formula; space group; case; functional; remark; isotropic ¹¹⁵In hyperfine coupling a [MHz]; axial ¹¹⁵In hyperfine coupling b (A∥ = a + 2b) [MHz]
bixbyite In2O3; Ia-3; Va_In, charge +2, spin 3/2, on the In site with 6 O at a mean 2.19 Å, about C2 symmetry, nucleus: In with 6 O at 2.12 to 2.47 Å, 4.16 Å from the atom with the most spin, mean of 2 alike; PBEsol on HSE06 geometries; "a lower, rearranged state exists; the state is in doubt; the ground state is unsure; not a gapped ground state in this method; the isotropic part lacks core polarization"; -15.3; 0.42